DFT results

ordered AlP0.5Sb0.5 (I-42d), (110) facet, 6.2 Å slab; HSE12; calculated lowest direct band-gap energy E_dir: 0.858 eV